Simulation summary

A Zn atom (bonded to 4 O at 1.94 to 2.18 Å) in low-density a-InGaZnO$_4$ (ρ = 5.24 g/cm³) (quenched structure 8, no defects) was studied in r2SCAN (remark: such values missed their lab check; a learned potential made the glass), where its C_Q (e²qQ/h) of ⁶⁷Zn equals 33.5 MHz and its electric-field-gradient (EFG) asymmetry η equals 0.20.